First-principles data

At the r²SCAN level, orthorhombic Au2Ga2Mg3 [Cmmm, no. 65] shows an atomic volume of 17.9 Å^3/atom.

According to r2SCAN+U, monoclinic NiO8PbS2 [C2/m, no. 12] has a conduction-band effective mass at 2° from [10−1] of 3.2 m₀ and an electron effective mass along [010] of 10 m₀.

At the r2SCAN+rVV10 level, TlRhUSe3 [Cmcm] shows a partial DOS of Tl 6s states at EF per eV and Tl atom of 0.013, a partial DOS of Tl 6p states at EF per eV and Tl atom of 0.020, a partial DOS of Rh 4d states at EF per eV and Rh atom of 0.60, a partial DOS of U 6d states at EF per eV and U atom of 0.084, a partial DOS of U 5f states at EF per eV and U atom of 1.07 and a partial DOS of Se 4p states at EF per eV and Se atom of 0.090.

At the HSE level, Ba3Al2(PO4)4 [P-1] shows a computed electronic band gap of 6.91 eV.

According to r²SCAN, tetragonal Ba2CsH11Mn2 [I4/mmm, no. 139] has a ρ × λ (worst axis) of 246 ×10⁻¹⁶ Ω m² and a current spin polarization of 100 %.

According to r2SCAN+rVV10, tetragonal IST [I4/mmm, no. 139] has a computed Eg (with SOC) of 0.00 eV.

At the r²SCAN level, triclinic GeLiSe2 [P-1, no. 2] shows a Ge–Se nearest-neighbor distance of 2.30 Å and a Li–Se nearest-neighbor distance of 2.74 Å.

According to r²SCAN, monoclinic F7PaPb [P2_1/m, no. 11] has a computed electronic band gap of 3.93 eV.

According to r²SCAN, tetragonal BBe3Co4 [P4/mmm, no. 123] has an EFG Vzz (B) of -0.26 ×10²¹ V/m², an asymmetry parameter η of the B EFG tensor of 0.00, an abs(CQ) for B of 0.259 MHz and a highest B NQR frequency of 0.129 MHz.

At the r²SCAN level, hexagonal Cu10Ge3 [P6_3, no. 173] shows an ωp of 5.26 eV, a vF,rms of 8.08 ×10⁵ m/s, a ρ·λ of 15.0 ×10⁻¹⁶ Ω m², a minimum unscreened plasma frequency of 5.04 eV, a ħω_p (max) of 5.37 eV and a best-axis ρλ of 14.8 ×10⁻¹⁶ Ω m².

At the r²SCAN level, orthorhombic GeMg2Ni2 [Immm, no. 71] shows a ρ × λ (worst axis) of 27.5 ×10⁻¹⁶ Ω m².

According to r2SCAN shifted to the HSE06 gap, triclinic AgF6Mg [P-1, no. 2] has a refractive index at 589 nm nearly normal to the bc plane of 2.05, a real part of the refractive index for E ∥ b at 589 nm of 2.17 and a refractive index at 24° from [001] at a wavelength of 589 nm of 2.30.

At the r2SCAN+rVV10 level, monoclinic La4PtSe2Te [P2/m, no. 10] shows an unscreened Drude ħω_p of 2.49 eV, a lowest principal unscreened plasma frequency of 1.82 eV, a lowest bulk plasmon energy of 11.24 eV, a solar absorptance αs (opaque) of 61 %, a daylight transmission at 10 nm thickness of 72 % and a hyperbolic bandwidth of 0.00 eV.

At the r²SCAN level, monoclinic As2BaO8Pt [C2/m, no. 12] shows an energy separation ΔE to the next valence band of 0.84 eV.

At the r²SCAN level, NaYbP2O7 [P21/c] shows a net magnetization of 0.077 T.

According to r²SCAN, Ba2Pt4AuIn3 [P-4m2] has a Re εr at 633 nm wavelength of -5.0 and an imaginary part of the dielectric function at 633 nm of 12.